NiSi (Pnma, orthorhombic), In at the Ni position (In(Ni)), chemical potentials bounded by the elemental phases or spontaneous vacancy formation, competing compounds not considered
functional: RPBE on r2SCAN geometries
remark: not checked against measurements
solution energy of In under Ni-rich conditions, relative to bulk In: 3.90 eV
solution energy of In under Si-rich conditions, relative to bulk In: 2.97 eV

InGaZnO4 (amorphous, quench rate = 3 K/ps), O atom (bonded to 2 Ga and 1 Zn; to 1 In, 2 Ga and 1 Zn without the defect; 2.46 Å from the defect) at an O vacancy (charge 0; the missing O was bonded to 2 Ga and 2 Zn; nearest metals Ga at 1.5 Å, Zn at 1.8 Å, Zn at 1.9 Å, Ga at 2.4 Å and Zn at 3.5 Å)
functional: r2SCAN meta-GGA
remark: not checked against measurements; a learned potential made the glass; with the core hole its sign may differ
ΔEB(O 1s, initial state) with respect to the pristine-film O average: -0.04 eV
initial-state O 1s core-level binding energy shift relative to the same atom in the defect-free structure: -0.06 eV

RP-structured Ca3Ti2O7, (001) film at 0% biaxial strain, space group Cmc21, the ideal Ruddlesden-Popper cell's axes a ≤ b, single domain at 0 K and fixed strain
functional: GGA-PBEsol
remark: the same calculation in r2SCAN+rVV10 missed its lab check; the cell is polar, so this may be a frozen ferroelectric's response
average static dielectric constant: 74.7
out-of-plane ε(0): 26.8
static relative permittivity along the a axis: 98.7
static dielectric constant along b: 98.7
total (ionic + electronic) dielectric constant in the c direction: 26.8

near-interface Si dangling-bond defect backed by one N and two C at nitrided SiO2 on 4H-SiC(11-20), 0.6 Å into the 4H-SiC from interface 1, total charge 0, reaction: Si-H → bare Si + H in a nearby bond
functional: r2SCAN + harmonic transition-state theory
remark: one path at one site in one model; the bonds that change differ from those named; only H's modes are counted; no tunnelling; the same calculation in HSE06 missed its lab check
forward H/D kinetic isotope effect at 125 °C: 1.8
forward H/D kinetic isotope effect at 400 °C: 1.6
hydrogen-to-deuterium isotope effect on the backward reaction rate at 125 °C: 2.4
hydrogen-to-deuterium isotope effect on the backward reaction rate at 400 °C: 1.9

Mo (Im-3m, cubic), tantalum replacing molybdenum at the pure edge (1/2)⟨111⟩ dislocation, b = 1/2⟨111⟩, ξ ∥ ⟨112⟩, (110) glide plane, defect repeated periodically every 7.7 Å along the line
functional: GGA-PBEsol
remark: the same calculation in r2SCAN missed its lab check in other metals
defect–dislocation binding energy, positive for attraction: 0.23 eV

gas-phase dissociative ionization e⁻ + AlHEt2 → AlEt2⁺ + H + 2 e⁻
functional: PBE0-D3(BJ)//ωB97X-D3(BJ)
remark: not checked against measurements
thermochemical threshold at 0 K: 9.46 eV

ZnO (hexagonal, P63mc) with 2.78% Br occupancy on the O site (1.2×10²¹ cm⁻³), periodic dopants in charge state q = 0, undoped lattice parameters from r2SCAN, w/o SOC
functional: LAK on r2SCAN geometries
remark: not checked against measurements
electron Fermi energy (EF − Ec) from the unperturbed host band structure at the same carrier concentration: 1.181 eV
N(EF) of the undoped host with rigid bands filled to the same electron concentration: 2e+21 per eV per cm³

removal of one neutral oxygen atom from WO2H⁺ in vacuum to leave W(O)H⁺
functional: ωB97M-V//ωB97X-D3(BJ)
remark: not checked against measurements
dissociation energy at 0 K: 6.06 eV

α-cristobalite SiO2(101) surface with a single-silanol density of 4.9 nm⁻², reaction O-H* + MoO2Cl2 → O-MoO2Cl* + HCl at a full inhibitor layer of (dimethylamino)trimethylsilane (bound by SiMe3(NMe2) + H* → SiC3H9* + C2H7N; 2.5 per nm²), less one molecule per cell,, 1.63 nm² surface unit cell
functional: r2SCAN+rVV10
remark: not checked against measurements
ΔE‡ relative to the separated reactants: 0.07 eV
ETS − EIS, with the adsorbed state as initial state (IS): 0.84 eV
ΔE, separated reactants → adsorbed products: -0.26 eV
overall energy change of reaction from isolated reactants to isolated products: -0.09 eV

GaN (P63mc, hexagonal), wurtzite, (10-10)[-12-10] shear, all other stress components relaxed
functional: r2SCAN meta-GGA
elastic strain energy per atom at a shear strain of 21%: 161.3 meV atom⁻¹
elastic strain energy per atom at a shear strain of 24.5%: 211.1 meV atom⁻¹
elastic strain energy per atom at a shear strain of 28%: 263.0 meV atom⁻¹
elastic strain energy per atom at a shear strain of 31.5%: 314.7 meV atom⁻¹

a-Al2O3 (7.2 OH/nm²), Mo(CO)6 adsorbed on a full inhibitor layer of CF3COOH (bound by CF3COOH + OH* → C2O2F3* + H2O; 3.6 per nm²), 1.11 nm² surface unit cell
functional: HSE06-D3(BJ)//r2SCAN+rVV10
remark: not checked against measurements; one patch of a glass that a learned potential made; the slab has a lower form
non-dissociative adsorption energy (negative if bound): -0.54 eV

ferroelectric orthorhombic HfO2, B interstitial (B(i)), at the global minimum of its migration energy profile
functional: GGA-PBEsol
remark: a rival form or path lies close; not checked against measurements
relaxation volume ΔV_rel of the +3 charge state, Fermi energy at the valence band edge: 7.9 Å3
defect relaxation volume in charge state +3 at EF = E_CBM: 13.4 Å3

amorphous indium gallium oxide with an atomic In:Ga ratio of 1:1, O atom (neighbours Ga at 1.92 Å (which has 5 O), In at 2.12 Å (5 O), In at 2.21 Å (6 O), In at 2.44 Å (4 O); 2.79 Å from the defect) at an O vacancy (charge +1; the missing O was bonded to 2 In and 1 Ga; nearest metals In at 2.1 Å, In at 2.3 Å, Ga at 3.3 Å, In at 3.4 Å and In at 3.6 Å)
functional: LAK on r2SCAN geometries
remark: a learned potential made the glass; it may ionize in a larger cell; this form is never the stable one in HSE06
site-projected s spin magnetisation (PAW sphere): 0.015 electrons
atomic p spin population (PAW sphere): 0.047 electrons

asymmetric 52.2° Σ75 (3 -4 0)/(2 -11 10) grain boundary of CsCl-type NiAl with interstitial oxygen, position 2 in the MLIP stability order of 141 sites (most stable = 1), coverage of 0.81 solute atoms per nm²
functional: GGA-PBEsol
remark: not checked against measurements; may depend on the cell's size
segregation energy relative to the most stable site in bulk NiAl (negative if bound): -1.79 eV

wurtzite-structure AlN containing 8.33 at.% boron and 8.33 at.% lutetium relative to total cations, σ = 0, monodomain, single SQS configuration, Al40B4Lu4N48
functional: r2SCAN+rVV10
remark: this method missed its lab check
33 component of the piezoelectric strain tensor d: 6.6 pm/V
31 component of the piezoelectric strain tensor d: -2.6 pm/V
15 component of the piezoelectric strain tensor d: -2.6 pm/V
film piezoelectric modulus d33,f under substrate clamping, along c: 4.68 pm/V

amorphous SiBCN with 8% H (modelled as Si28B24N54C8H10), one N2 molecule, at one cell's bottleneck, in a ring of 3 Si, 2 B, 1 C and 4 N atoms, centred 1.17 Å from the nearest atom of the undisturbed glass, closest contact N to N 2.26 Å, at the transition state
functional: r2SCAN+rVV10
remark: the glass is a bond-switching model; for the intact gas, which may also react with the glass; counted from a lower form of the glass
maximum guest harmonic frequency in the frozen-host approximation: 2280 cm^-1
rigid-host harmonic frequency ω of guest mode 2 (in descending order of frequency): 460 cm^-1
ω_harm of the guest (3rd highest mode, fixed host): 410 cm^-1
4th largest harmonic wavenumber of the guest species with the host immobilized: 340 cm^-1
5th largest harmonic wavenumber of the guest species with the host immobilized: 260 cm^-1

clean (100) surface of TiN, reaction MoCp2H2 → MoH2(C5H5)* + C5H5* (MoCp2H2 = bis(cyclopentadienyl)dihydridomolybdenum) at a full inhibitor layer of bis(dimethylamino)dimethylsilane (bound by SiMe2(NMe2)2 → SiC4H12N* + C2H6N*; 1.1 per nm²), less one molecule per cell,, 1.78 nm² surface unit cell
functional: r2SCAN+rVV10
remark: not checked against measurements; a spectator ligand has slipped on or left its metal; an unconfirmed saddle; its electronic state is in doubt
ΔE‡ relative to the separated reactants: -0.43 eV
ETS − EIS, with the adsorbed state as initial state (IS): 1.64 eV
shift of the transition-state energy by the inhibitor, inhibited less uninhibited surface, each at its best site: 1.65 eV

isolated neutral K–Xe diatomic system, zero of energy at infinitely separated atoms, lowest electronic state obtained
functional: scalar-relativistic r2SCAN
remark: not checked against measurements
energy relative to the separated atoms at R = 0.6 Å: 1034.1 eV
energy relative to the separated atoms at R = 0.7 Å: 626.6 eV
energy relative to the separated atoms at R = 0.8 Å: 407.9 eV
energy relative to the separated atoms at R = 0.9 Å: 277.8 eV
energy relative to the separated atoms at R = 1 Å: 194.9 eV
energy relative to the separated atoms at R = 1.1 Å: 137.6 eV

amorphous Si3N4 with 4.3 NH2 and 4.3 NH per nm², reaction N-H* + MoCl5 → N-MoCl4* + HCl at a full inhibitor layer of CF3COOH (bound by CF3COOH + NH2* → C2O2F3* + NH3; 3.4 per nm²), 1.16 nm² cell, gas at 10 Pa
functional: transition-state theory on optB88-vdW//r2SCAN+rVV10
remark: not checked against measurements; its edge-sharing tetrahedra may be unusually reactive; one patch of a glass that a learned potential made; the slab has a lower form; with estimated vibrations
common logarithm of the net per-site reaction rate in s⁻¹ at 250 °C, competition from other reactions ignored: -15.2
common logarithm of the net per-site reaction rate in s⁻¹ at 400 °C, competition from other reactions ignored: -12.2
common logarithm of the net per-site reaction rate in s⁻¹ at 550 °C, competition from other reactions ignored: -10.4

complex of substitutional O_B and a neighboring H adatom in an isolated h-BN monolayer
functional: HSE06 hybrid DFT
remark: the same atoms are lower as another defect; such sites, shapes and spins missed their lab check
net spin magnetic moment (q = +1): 1 μ_B
shortest O–N bond length, charge state +1: 1.37 Å
QB(O) at q = +1: -0.30 e
shortest H–N bond length, charge state +1: 1.00 Å
QB(H) at q = +1: 0.38 e
net spin magnetic moment (q = 0): 0.0 μ_B

wurtzite ZnO with Na on 16.7% of the cation sites and Al on 16.7% of the cation sites, stress-free, one quasi-random Zn32Na8Al8O48 cell
functional: r2SCAN+rVV10
remark: this method missed its lab check
in-plane optical dielectric constant (perpendicular to c): 3.72
high-frequency relative permittivity ε∞ along c: 3.81

bare monoclinic-phase ZrO2 (-111) substrate, reacted hexafluorobutadiene (split into C4F4 (on O and Zr) and 2 × F (on Zr)), coverage 0.75 × 10¹⁴ cm⁻²
functional: r2SCAN on r2SCAN+rVV10 geometries
remark: other products may be lower
E_vac(with adsorbate) − E_vac(without adsorbate): 0.53 eV

the gas-phase dissociative ionization e⁻ + SiI(NMe2) → Si(NMe2) + I⁺ + 2 e⁻
functional: B2GP-PLYP-D3(BJ)//ωB97X-D3(BJ)
remark: not checked against measurements
thermochemical threshold at 0 K: 13.28 eV

InAs:Te (F-43m, [Te] = 1.1×10²¹ cm⁻³, 6.25% of the As sublattice), periodically repeated neutral impurity, at the pure host's r2SCAN+rVV10 lattice constants, SOC not included
functional: LAK on r2SCAN geometries
remark: not checked against measurements
rms electron–defect scattering matrix element of the dopant multiplied by supercell volume Ω, for q = 1.03 Å⁻¹ at 1.19 eV from the conduction band edge: 16 eV Å³